Cu2MgSe6 (space group Pnnm) / r²SCAN+rVV10 / magnetic moment 0.00 μB per atom
GaBF4 (space group I-42m) / r2SCAN / magnetic moment 0.00 μB per atom